DFT results

rhombohedral Pb$_{2}$SnTiO$_{6}$ [R3m, no. 160] / MACE-MPA-0 (machine-learned potential) / atomic volume: 13.5 Å³/atom
ScPbSe2I [I-4m2], on the lattice of ScSnSe2I / HSEsol / theoretical direct band gap: 1.561 eV
orthorhombic Pd$_{3}$Nb$_{2}$Se$_{8}$ [Pbam, no. 55], -3.6% biaxial strain in the (010) plane / DFT (PBE) (remark: doubtful: the gap is so narrow that the bands may be inverted) / effective mass of electrons: 0.37 m₀
rhombohedral YInGa$_{2}$O$_{6}$ [R3, no. 146], +2% biaxial strain in the (10-10) plane / DFT (PBE) / atomic volume: 12.3 Å³/atom
monoclinic GeCPb$_{6}$ [Cm, no. 8] / LAK (remark: doubtful: it includes the strain energy of another functional's geometry) / E$_{f}$: 0.42 eV per atom
tetragonal AuScTe$_{2}$ [P4/mmm, no. 123] / DFT-LDA (remark: doubtful: it includes the strain energy of another functional's geometry) / E$_{f}$: -0.48 eV per atom
trigonal ZrMoN$_{2}$ [P$\bar{3}$m1, no. 164] / DFT (PBE) / atomic volume: 11.2 Å³/atom
Ag6InSn [P4/mmm] / DFT (PBE) / density of states N(E) averaged over approximately E$_{F}$ ± 0.2 eV: 0.258 states/eV per atom